DFT results

| crystal | system | method | remark | log10 of the rate constant of the reaction from the adsorbed state in s⁻¹ (250 °C) |
|---|---|---|---|---|
| amorphous SiO2 with 4.1 OH per nm² | reaction nPrCOOH → C4H7O2* + H* (by O-H scission, opening one of the surface's Si-O bonds; nPrCOOH = butanoic acid), 1.45 nm² cell, gas at 10 Pa | transition-state theory on optB88-vdW//r2SCAN+rVV10 | r2SCAN+rVV10 missed its lab check on sticking probabilities; one patch of a glass that a learned potential made; the slab has a lower form; with estimated vibrations | 0.0 |